DFT results

| Crystal | Functional | Remark | Result |
|---|---|---|---|
| amorphous 82.4SiO2-10.6Al2O3-7.1Y2O3 (mol%) | a learned potential | - | density 2.618 g/cm³; number density 69.365 atoms/nm³; mean coordination of the cations 4.305 |
| amorphous 91.3HfO2-8.7Al2O3 (mol%) | r2SCAN+rVV10 | a learned potential made the glass | density 8.78 g/cm³ |
| a-As40In9Se51 | r2SCAN+rVV10 | a learned potential made the glass | density 4.761 g/cm³; Young's modulus 21.630 GPa; mean coordination 2.733; mean bond length 2.506 Å; formation energy -0.130 eV/atom |
| amorphous 61.7Ta2O5-26.1TiO2-12.2Sc2O3 (mol%) | r2SCAN+rVV10 | a learned potential made the glass | density 6.895 g/cm³; Young's modulus 97.403 GPa; mean coordination of the cations 5.732; mean bond length 1.985 Å; formation energy -3.149 eV/atom |
| amorphous 51.5Al2O3-28.8TiO2-19.7BaO (mol%) | r2SCAN+rVV10 | a learned potential made the glass | density 3.666 g/cm³; Young's modulus 107.670 GPa; mean coordination of the cations 5.082; mean bond length 2.040 Å; formation energy -3.268 eV/atom |
| amorphous Zn74Mg15Zr11 oxide | r2SCAN+rVV10 | a learned potential made the glass | density 5.14 g/cm³ |
| amorphous 33.6La2O3-19.1Ta2O5-32.1SiO2-15.3HfO2 (mol%) | r2SCAN+rVV10 | a learned potential made the glass | density 6.29 g/cm³ |
| amorphous 72ZnO·28SnO2 | r2SCAN+rVV10 | a learned potential made the glass | density 5.966 g/cm³; Young's modulus 104.583 GPa; mean coordination of the cations 4.694; mean bond length 2.016 Å; formation energy -1.633 eV/atom |
| amorphous 36.1Bi2O3-32.7HfO2-19PbO-12.2TiO2 (mol%) | r2SCAN+rVV10 | a learned potential made the glass | density 8.216 g/cm³; Young's modulus 55.935 GPa; mean coordination of the cations 5.278; mean bond length 2.220 Å; formation energy -2.159 eV/atom |
| amorphous Si57Sc29Y8Al6 oxide | a learned potential | - | density 2.907 g/cm³; number density 73.495 atoms/nm³; mean coordination of the cations 4.681 |
| amorphous La50Hf28Nb22 oxide | r2SCAN+rVV10 | a learned potential made the glass | density 6.68 g/cm³ |
| amorphous 34.5B2O3-33.6Al2O3-31.9SiO2 (mol%) | r2SCAN+rVV10 | a learned potential made the glass | density 2.47 g/cm³ |